Simulation summary

Compound & Space group & System & Functional & Density of states within about 0.2 eV of the Fermi level [states/eV per atom] \\
\hline
ordered In$_{0.25}$Ga$_{0.75}$P$_{0.5}$Sb$_{0.5}$ & Pm & -1.5% uniaxial strain parallel to [100] & PBEsol+D3(BJ) & 0.047 \\